DFT results

W2Al2SO7 in Imm2
functional: PET-OMAD-S (machine-learned potential)
remark: doubtful: the cell and its end members may not have kept one structure
WAlO4–WAlS4 mixing energy (Cmmm endmembers as reference): 185.3 meV atom⁻¹

orthorhombic W2Al2S7O in Imm2
functional: r2SCAN
remark: doubtful: the cell and its end members may not have kept one structure
WAlO4–WAlS4 mixing energy (Cmmm endmembers as reference): 33.20 meV atom⁻¹